{"formula": "TlBa6Sr6(O2)13", "sg": "P-1, triclinic", "case": "(100) surface plane", "xc": "r2SCAN", "remark": "may be polar", "surface energy γ [J m-2]": 0.47}
{"formula": "SrCo2Al9", "sg": "P6/mmm", "case": "(30-31) surface, no spin", "xc": "r2SCAN", "surface energy γ [J m-2]": 1.47}
{"formula": "Ca5Au2Pb4", "sg": "Pbam, orthorhombic", "case": "(100) surface plane", "xc": "r2SCAN", "surface energy γ [J m-2]": 0.69}
{"formula": "Zn4GeTe5", "sg": "I-4, tetragonal", "case": "(210) surface plane", "xc": "r2SCAN+rVV10", "surface energy γ [J m-2]": 0.31}
{"formula": "C40 NbSi2", "sg": "P6222", "case": "(11-20) surface", "xc": "r2SCAN", "surface energy γ [J m-2]": 2.18}
{"formula": "Hf3Ti2N6", "sg": "P63/mmc", "case": "(0001) surface", "xc": "r2SCAN", "surface energy γ [J m-2]": 0.51}
{"formula": "BaAg2SiO4", "sg": "I222", "case": "(100) surface", "xc": "r2SCAN", "surface energy γ [J m-2]": 0.59}
{"formula": "LaYSe2F2", "sg": "R-3m, rhombohedral", "case": "(01-18) surface plane", "xc": "r2SCAN+rVV10", "surface energy γ [J m-2]": 0.77}
{"formula": "Mg2PN3", "sg": "P4_2/mnm, tetragonal", "case": "(100) surface plane", "xc": "r2SCAN", "surface energy γ [J m-2]": 0.96}
{"formula": "Fe2NiAl3", "sg": "Pmmm, orthorhombic", "case": "(102) surface plane", "xc": "r2SCAN", "surface energy γ [J m-2]": 1.90}
{"formula": "LaI2Cl", "sg": "I4/m, tetragonal", "case": "(100) surface plane", "xc": "r2SCAN", "surface energy γ [J m-2]": 0.07}
{"formula": "Zn7Ge(SH)12Cl4", "sg": "C2, monoclinic", "case": "(100) surface plane", "xc": "r2SCAN", "surface energy γ [J m-2]": 0.19}
{"formula": "K3LuF6", "sg": "Ia-3, cubic", "case": "(100) surface plane", "xc": "r2SCAN", "surface energy γ [J m-2]": 0.40}
{"formula": "Li2PbTe2", "sg": "P-3m1", "case": "(0001) surface", "xc": "r2SCAN", "surface energy γ [J m-2]": 0.25}
{"formula": "Mg2PI", "sg": "Pna2_1, orthorhombic", "case": "(110) surface plane", "xc": "r2SCAN", "remark": "perhaps lowered by a distortion", "surface energy γ [J m-2]": 0.42}
{"formula": "Mn4Ni5Al3", "sg": "P3m1, trigonal", "case": "(0001) surface plane", "xc": "r2SCAN", "surface energy γ [J m-2]": 2.13}
{"formula": "Be3GePN5", "sg": "P-4, tetragonal", "case": "(121) surface plane", "xc": "r2SCAN", "remark": "may be polar", "surface energy γ [J m-2]": 2.60}
{"formula": "Tl3NbS4", "sg": "Fdd2, orthorhombic", "case": "(120) surface plane", "xc": "r2SCAN+rVV10", "surface energy γ [J m-2]": 0.30}
{"formula": "AcInGe", "sg": "Cmcm, orthorhombic", "case": "(041) surface plane", "xc": "r2SCAN", "surface energy γ [J m-2]": 0.44}
{"formula": "hexagonal dicobalt germanide", "case": "(10-12) surface plane", "xc": "r2SCAN", "remark": "perhaps lowered by a distortion", "surface energy γ [J m-2]": 1.40}
{"formula": "Li5Ag4CuSc6In4O20", "sg": "C2/m", "case": "(203) surface", "xc": "r2SCAN", "remark": "may be polar", "surface energy γ [J m-2]": 1.07}
{"formula": "Fe2O3", "sg": "Imm2", "case": "(011) surface", "xc": "r2SCAN", "remark": "may be polar", "surface energy γ [J m-2]": 1.04, "observed": "Fe2O3 (R-3c): mean surface energy 1.357 J/m²"}
{"formula": "Mg3In4", "sg": "I4/mmm", "case": "(107) surface", "xc": "r2SCAN+rVV10", "surface energy γ [J m-2]": 0.61}
{"formula": "Ba4Sm2Cu5SbO14", "sg": "P4/mbm, tetragonal", "case": "(100) surface plane", "xc": "r2SCAN", "surface energy γ [J m-2]": 1.19}